LAK on r2SCAN geometries gives an O atom (bonded to 1 In and 2 Ga at 1.84 to 2.14 Å) in amorphous InGaO_x (In/Ga = 1/2) (quenched, defect-free, sample ID 6) (remark: such values missed their lab check; a learned potential made the glass) a ¹⁷O quadrupolar coupling constant C_Q of 6.33 MHz.
r2SCAN with semicore states predicts that an O atom (bonded to 4 Zn at 1.92 to 2.19 Å) in amorphous InZnO_x (In/Zn = 1/3) (quenched, defect-free, sample ID 6) (remark: such values missed their lab check; a learned potential made the glass) has a ¹⁷O quadrupolar coupling constant C_Q of 3.58 MHz.
DFT-r2SCAN gives an O atom (bonded to 1 Ga and 3 Zn; 3.02 Å from the defect) at an O vacancy holding one H (charge -1; as H on metal; the missing O was bonded to 2 In, 1 Ga and 1 Zn; nearest metals In at 2.0 Å, In at 2.2 Å, Zn at 2.5 Å, Ga at 3.0 Å and Zn at 3.1 Å) in amorphous In-Ga-Zn oxide (In:Ga:Zn = 2:1:3) (remark: such values missed their lab check; a learned potential made the glass; metals trap two of the electrons, and in HSE06 such forms are almost never as stable as charge +1) a ¹⁷O quadrupolar coupling constant C_Q of 4.18 MHz and an electric field gradient asymmetry parameter of 0.86.
LAK on r2SCAN geometries gives an O atom (bonded to 2 Ga and 1 Zn; 2.87 Å from the defect) at interstitial H (charge -1; as H on metal; nearest metals Ga at 1.6 Å, Ga at 2.7 Å, Ga at 3.2 Å, Ga at 3.2 Å and Zn at 3.4 Å) in amorphous GaZnO_x (Ga/Zn = 5/1) (remark: such values missed their lab check; a learned potential made the glass; usually not the lowest form at this charge; includes a lasting rearrangement of the glass) a ¹⁷O quadrupolar coupling constant C_Q of 5.35 MHz.
HSE06 on r2SCAN geometries predicts that an O atom (bonded to 2 Ga and 1 Zn; 3.13 Å from the defect) (the lower in coupling of 2 such) at an O vacancy holding two H (charge +2; as one H on metal and a hydroxyl; the missing O was bonded to 2 Ga and 2 Zn; nearest metals Ga at 1.9 Å, Zn at 1.9 Å, Ga at 2.4 Å, Zn at 2.5 Å and Zn at 3.3 Å) in amorphous Ga-Zn oxide (Ga:Zn = 2:1) (remark: such values missed their lab check; a learned potential made the glass) has a ¹⁷O quadrupolar coupling constant C_Q of 4.83 MHz.
r2SCAN with semicore states gives an O atom (bonded to 3 In and 1 Zn at 2.03 to 2.21 Å) in amorphous phase of In-Ga-Zn-O with 10:1:1 cation stoichiometry (quenched, defect-free, sample ID 7) (remark: such values missed their lab check; a learned potential made the glass) a ¹⁷O quadrupolar coupling constant C_Q of 2.08 MHz.
HSE06 on r2SCAN geometries predicts that an O atom (bonded to 3 Ga; 3.17 Å from the defect) at interstitial H (charge -1; as a hydroxyl; nearest metals Ga at 2.4 Å, In at 2.6 Å, Ga at 2.7 Å, Ga at 2.9 Å and Ga at 2.9 Å) in amorphous InGaO_x (In/Ga = 1/5) (remark: such values missed their lab check; a learned potential made the glass; metals trap two of the electrons, and in HSE06 such forms are almost never as stable as charge +1) has a ¹⁷O quadrupolar coupling constant C_Q of 7.19 MHz.
DFT-r2SCAN gives an O atom (bonded to 1 In, 1 Ga and 1 Zn; 3.85 Å from the defect) at an O vacancy (charge +2; the missing O was bonded to 1 In and 3 Ga; nearest metals Ga at 2.1 Å, Ga at 2.2 Å, Ga at 2.3 Å, In at 2.5 Å and Ga at 3.1 Å) in amorphous phase of In-Ga-Zn-O with 1:4:1 cation stoichiometry (remark: such values missed their lab check; a learned potential made the glass; includes a lasting rearrangement of the glass) a ¹⁷O quadrupolar coupling constant C_Q of 5.18 MHz and an electric field gradient asymmetry parameter of 0.48.
HSE06 on r2SCAN geometries gives an O atom (bonded to 1 In, 1 Ga and 1 Zn; 3.98 Å from the defect) at an O vacancy (charge 0; the missing O was bonded to 2 In, 1 Ga and 1 Zn; nearest metals Zn at 1.5 Å, Ga at 1.7 Å, In at 2.2 Å, In at 2.7 Å and In at 3.2 Å) in amorphous phase of In-Ga-Zn-O with 3:2:1 cation stoichiometry (remark: such values missed their lab check; a learned potential made the glass) a ¹⁷O quadrupolar coupling constant C_Q of 6.85 MHz.
HSE06 on r2SCAN geometries gives an O atom (bonded to 3 Ga; 2.61 Å from the defect) at interstitial H (charge -1; as a hydroxyl; nearest metals In at 2.7 Å, In at 2.9 Å, Ga at 3.1 Å, Ga at 3.2 Å and In at 3.2 Å) in amorphous phase of In-Ga-Zn-O with 1:2:1 cation stoichiometry (remark: such values missed their lab check; a learned potential made the glass; metals trap two of the electrons, and in HSE06 such forms are almost never as stable as charge +1; includes a lasting rearrangement of the glass) a ¹⁷O quadrupolar coupling constant C_Q of 5.48 MHz.
HSE06 on r2SCAN geometries gives an O atom (bonded to 4 In; to 3 In without the defect; 3.38 Å from the defect) at an O vacancy with one H 3.8 Å away (charge -1; as H on metal; the missing O was bonded to 3 In; the metals nearest to the vacant site are In at 1.8 Å, In at 1.9 Å, In at 2.2 Å, In at 3.5 Å and In at 3.5 Å) in amorphous In2O3 (remark: such values missed their lab check; a learned potential made the glass; it may ionize in a larger cell; metals trap two of the electrons, and in HSE06 such forms are almost never as stable as charge +1; the sign means little, as η is near 1) a ¹⁷O quadrupolar coupling constant C_Q of -2.45 MHz.
HSE06 on r2SCAN geometries predicts that an O atom (bonded to 1 Ga and 2 Zn; 3.77 Å from the defect) at an O vacancy holding one H (charge -1; as H on metal; the missing O was bonded to 1 Ga and 3 Zn; nearest metals Ga at 1.8 Å, Zn at 2.1 Å, Zn at 2.2 Å, Zn at 2.8 Å and Zn at 3.2 Å) in amorphous Ga-Zn oxide (Ga:Zn = 1:2) (remark: such values missed their lab check; a learned potential made the glass; metals trap two of the electrons, and in HSE06 such forms are almost never as stable as charge +1; the sign means little, as η is near 1) has a ¹⁷O quadrupolar coupling constant C_Q of 4.85 MHz.
DFT-r2SCAN predicts that an O atom (bonded to 4 Zn; 3.04 Å from the defect) at an O vacancy (charge +2; the missing O was bonded to 4 Zn; nearest metals Zn at 1.6 Å, Zn at 1.9 Å, Zn at 2.2 Å, Zn at 2.5 Å and Zn at 3.1 Å) in amorphous GaZnO_x (Ga/Zn = 1/5) (remark: such values missed their lab check; a learned potential made the glass; includes a lasting rearrangement of the glass; the sign means little, as η is near 1) has a ¹⁷O quadrupolar coupling constant C_Q of 1.60 MHz and an electric field gradient asymmetry parameter of 0.91.
HSE06 on r2SCAN geometries gives an O atom (bonded to 1 In and 3 Ga; to 1 In and 2 Ga without the defect; 2.59 Å from the defect) at interstitial H (charge -1; as H on metal; nearest metals Ga at 1.9 Å, Ga at 2.0 Å, In at 2.0 Å, Zn at 2.6 Å and In at 3.3 Å) in amorphous In-Ga-Zn oxide (In:Ga:Zn = 2:3:1) (remark: such values missed their lab check; a learned potential made the glass; usually not the lowest form at this charge) a ¹⁷O quadrupolar coupling constant C_Q of -3.42 MHz.
r2SCAN with semicore states gives an O atom (bonded to 2 In and 2 Ga at 1.87 to 2.40 Å) in amorphous phase of In-Ga-Zn-O with 5:1:6 cation stoichiometry (quenched, defect-free, sample ID 6) (remark: such values missed their lab check; a learned potential made the glass) a ¹⁷O quadrupolar coupling constant C_Q of 3.03 MHz.
r2SCAN with semicore states predicts that an O atom (bonded to 3 Ga at 1.86 to 1.89 Å) in amorphous form of Ga2O3 (quenched, defect-free, sample ID 7) (remark: such values missed their lab check; a learned potential made the glass) has a ¹⁷O quadrupolar coupling constant C_Q of 5.31 MHz.